Simulation summary

rhombohedral LaAlO3 (R-3c), vacancy of La, net spin 1 μB at charge -2 and 0 μB at charge -3 by r2SCAN (remark: depends on the cell's size; such values missed their lab check) -> Franck–Condon energy E$_{FC}$ in final charge state -2, from the ground-state geometry of initial charge state -3 0.34 eV, Huang–Rhys factor on the q = -2 potential energy surface, starting from the q = -3 structure 4.8, effective mode energy in charge state -2, one-dimensional -2/-3 configuration coordinate 24 meV, Franck–Condon energy E$_{FC}$ in final charge state -3, from the ground-state geometry of initial charge state -2 0.35 eV, Huang–Rhys factor on the q = -3 potential energy surface, starting from the q = -2 structure 4.9, effective mode energy in charge state -3, one-dimensional -2/-3 configuration coordinate 30 meV
Zn ad-cluster of 6 atoms on Ag(111), unreacted with the surface by r2SCAN+rVV10 (remark: this method missed its lab check) -> energy of the non-flat (heaped or upright) geometry referenced to the flat-lying geometry 0.05 eV
O vacancy with added N near the amorphous HfO$_2$/amorphous SiO$_2$ interface, 2.7 Å into the amorphous HfO2 from interface 1 by HSE06 (remark: one site in one model; includes a wider rearrangement of the stack; a lower structure may be missing; the passivant doesn't stay bonded at the defect; not checked against measurements) -> binding energy of N relative to a free N atom (positive if bound), Fermi level at the VBM of amorphous HfO$_2$ 5.54 eV
fivefold-coordinated site on GaF$_3$(01$\bar{1}$2), reaction Ga(SCH3)2* + F* → Ga vacancy + GaF(SCH3)2(g) at a top Ga atom (originally bonded to 5 F), 2.01 nm² cell by RPBE//r2SCAN+rVV10 (remark: not checked against measurements; a state may be metastable) -> etch product desorption energy 1.37 eV
polar o-HfO$_2$ with 12.5% of the cations replaced by Al and 3.12% of the O sites left vacant as compensation, clamped to the polar phase's (001) plane at 0% biaxial strain, in its own lowest orientation, one quasi-random Hf28Al4O62 cell by LDA (remark: not checked against measurements) -> smallest pseudocubic lattice constant 4.937 Å, intermediate axis length of the pseudocubic unit cell 4.979 Å, longest pseudocubic lattice parameter 5.182 Å
pristine In$_{0.5}$Ga$_{0.5}$As(110), I atom (in H2ISi; bonded to Si) of reacted SiH2I2 (split into H2ISi (on As) and I (on In)), coverage 0.69 per nm² by r2SCAN+rVV10 (remark: the alloy is an ordered stand-in; other products may be lower) -> bond length d(I-Si) 2.50 Å, height above the topmost non-hydrogen atom of the adsorbate-free surface 1.8 Å
α-cristobalite SiO$_2$(101) with a single-silanol density of 4.9 nm⁻², band of the O-H stretch of OH bonded to Si (one mode per cell) at the reacting site before the step O-SiMe3* + ZrCl4 → O-ZrCl3* + SiMe3Cl (earlier: SiMe3(NMe2) binds at O-H and loses NMe2 as HNMe2), 1.6 nm² cell by r2SCAN+rVV10 -> average interatomic distance in the bonds that stretch 0.963 Å, bond-projected interatomic force constant in Cartesian coordinates 48.9 eV/Å²
Sc/V-codoped HfO$_2$ in the antipolar Pbca phase, 9.38 cation% Sc and 9.38 cation% V, stress-free, one quasi-random Hf26Sc3V3O64 cell by r2SCAN+rVV10 -> mean Bader charge on Sc atoms 2.13 e, mean Bader charge on Hf atoms 2.73 e, mean Bader charge on V atoms 2.35 e, mean Bader charge on O atoms -1.32 e